Simulation summary

DFT (r2SCAN) gives a barium–fluorine defect pair (BaHf–FO) in monoclinic HfO2 (P21/c, no. 14) (charge -1, on the O site with 3 Hf at 2.04 to 2.14 Å) (remark: such values missed their lab check) an initial-state O 1s core-level shift ΔEB with respect to the perfect crystal for the atom at 5.0 Å from the defect centre of -0.48 eV. DFT (r2SCAN) predicts that a phosphorus–vacancy defect pair (PSi–VO) in zircon (O4SiZr) (charge -3) (remark: such values missed their lab check) has an initial-state O 1s core-level shift ΔEB with respect to the perfect crystal for the atom at 1.5 Å from the defect centre of -0.60 eV, an initial-state O 1s BE shift vs. pristine bulk (one atom at 2.1 Å from the defect center, lower-valued of 2 distinct environments there) of -2.21 eV, an initial-state O 1s core-level binding energy shift relative to the pristine crystal for an atom 2.1 Å from the defect center (higher value of 2 inequivalent site types at that distance) of -2.04 eV, an initial-state O 1s core-level shift (CLS) in binding energy vs. pristine bulk, mean over 2 atoms 3.2 Å from the defect centre of -0.81 eV, an initial-state O 1s core-level shift ΔEB with respect to the perfect crystal for the atom at 3.3 Å from the defect centre of -0.68 eV and an initial-state Si 2p core-level shift ΔEB with respect to the perfect crystal for the atom at 3.4 Å from the defect centre of -0.78 eV. DFT (r2SCAN) gives Hf on Al's site next to Zn on Al's site in α-Al2O3 (R-3c) (charge 0) (remark: such values missed their lab check) an initial-state O 1s core-level shift (CLS) in binding energy vs. pristine bulk, mean over 3 atoms 1.6 Å from the defect centre of -0.08 eV, an initial-state O 1s core-level shift (CLS) in binding energy vs. pristine bulk, mean over 3 atoms 2.7 Å from the defect centre of -0.20 eV, an initial-state O 1s core-level shift (CLS) in binding energy vs. pristine bulk, mean over 3 atoms 3.0 Å from the defect centre of 0.30 eV and an initial-state O 1s core-level shift (CLS) in binding energy vs. pristine bulk, mean over 2 atoms 4.6 Å from the defect centre of -0.15 eV. DFT (r2SCAN) predicts that a fluorine–titanium defect pair (FO–TiHf) in HfO4Zr (Pc, no. 7) (polar orthorhombic phase, Hf and Zr in alternate (001) planes, charge +1, on the O site with 2 Hf at 2.04 to 2.13 Å and 1 Zr at 2.17 Å) (remark: such values missed their lab check) has an initial-state O 1s core-level shift ΔEB with respect to the perfect crystal for the atom at 5.0 Å from the defect centre of 0.29 eV. DFT (r2SCAN) gives a calcium–gallium defect pair (Ca_Ga–Ga_i) in beta-Ga2O3 (charge 0, on the Ga site with 6 O at 1.94 to 2.07 Å) (remark: such values missed their lab check) an initial-state O 1s core-level shift ΔEB with respect to the perfect crystal for the atom at 3.2 Å from the defect centre of -0.37 eV, an initial-state O 1s core-level shift ΔEB with respect to the perfect crystal for the atom at 3.4 Å from the defect centre of -0.85 eV, an initial-state O 1s core-level shift ΔEB with respect to the perfect crystal for the atom at 3.9 Å from the defect centre of -0.58 eV and an initial-state O 1s core-level shift ΔEB with respect to the perfect crystal for the atom at 6.3 Å from the defect centre of 0.50 eV. DFT (r2SCAN) gives a zinc–hydrogen defect pair (Zn_Cu–H_i) in Cu2O (Pn-3m, no. 224) (charge 0) (remark: such values missed their lab check) an initial-state O 1s core-level shift ΔEB with respect to the perfect crystal for the atom at 2.1 Å from the defect centre of -0.34 eV, an initial-state O 1s core-level shift ΔEB with respect to the perfect crystal for the atom at 2.5 Å from the defect centre of 0.08 eV, an initial-state O 1s core-level shift ΔEB with respect to the perfect crystal for the atom at 2.9 Å from the defect centre of -0.41 eV, an initial-state O 1s core-level shift (CLS) in binding energy vs. pristine bulk, mean over 2 atoms 3.0 Å from the defect centre of -0.07 eV and an initial-state O 1s core-level shift ΔEB with respect to the perfect crystal for the atom at 3.4 Å from the defect centre of -0.12 eV. DFT (r2SCAN) gives a sodium–titanium defect pair (NaMg–TiMg) in periclase (MgO) (charge +1) (remark: such values missed their lab check) an initial-state O 1s core-level shift (CLS) in binding energy vs. pristine bulk, mean over 2 atoms 1.5 Å from the defect centre of 1.31 eV, an initial-state O 1s core-level shift (CLS) in binding energy vs. pristine bulk, mean over 2 atoms 2.5 Å from the defect centre of 1.45 eV, an initial-state O 1s core-level shift (CLS) in binding energy vs. pristine bulk, mean over 2 atoms 2.6 Å from the defect centre of -0.10 eV, an initial-state O 1s core-level shift (CLS) in binding energy vs. pristine bulk, mean over 2 atoms 3.3 Å from the defect centre of 1.24 eV and an initial-state O 1s core-level shift (CLS) in binding energy vs. pristine bulk, mean over 2 atoms 3.4 Å from the defect centre of -0.18 eV. DFT (r2SCAN) gives a gallium–germanium defect pair (GaZr–GeZr) in monoclinic O2Zr (P21/c, no. 14) (charge -1) (remark: such values missed their lab check) an initial-state O 1s core-level shift ΔEB with respect to the perfect crystal for the atom at 3.0 Å from the defect centre of 0.10 eV, an initial-state O 1s core-level shift ΔEB with respect to the perfect crystal for the atom at 3.4 Å from the defect centre of -0.84 eV, an initial-state O 1s core-level shift ΔEB with respect to the perfect crystal for the atom at 3.7 Å from the defect centre of -0.04 eV, an initial-state O 1s core-level shift ΔEB with respect to the perfect crystal for the atom at 3.8 Å from the defect centre of 0.09 eV, an initial-state O 1s core-level shift ΔEB with respect to the perfect crystal for the atom at 3.9 Å from the defect centre of -0.18 eV and an initial-state O 1s core-level shift ΔEB with respect to the perfect crystal for the atom at 4.4 Å from the defect centre of -0.64 eV. DFT (r2SCAN) predicts that an aluminum–oxygen defect pair (Al_Y–O_i) in C-type O3Y2 (charge -2, on the Y site with 6 O at 2.25 to 2.33 Å) (remark: such values missed their lab check) has an initial-state O 1s core-level shift ΔEB with respect to the perfect crystal for the atom at 0.9 Å from the defect centre of -1.18 eV, an initial-state O 1s core-level shift ΔEB with respect to the perfect crystal for the atom at 2.0 Å from the defect centre of -0.36 eV, an initial-state O 1s core-level shift (CLS) in binding energy vs. pristine bulk, mean over 2 atoms 2.1 Å from the defect centre of -0.31 eV, an initial-state O 1s core-level shift ΔEB with respect to the perfect crystal for the atom at 3.1 Å from the defect centre of -0.70 eV, an initial-state O 1s core-level shift (CLS) in binding energy vs. pristine bulk, mean over 2 atoms 3.2 Å from the defect centre of -0.76 eV and an initial-state O 1s core-level shift ΔEB with respect to the perfect crystal for the atom at 3.6 Å from the defect centre of -1.00 eV.